DFT results

formula; system; functional; remark; Bader partial charge on that oxygen [e]
oxygen interstitial in melt-quenched amorphous InGaZnO4 (3 K/ps); charge -1, with O bonded to Ga at 1.98 Å, In at 2.22 Å; r²SCAN; a learned potential made the glass; -0.97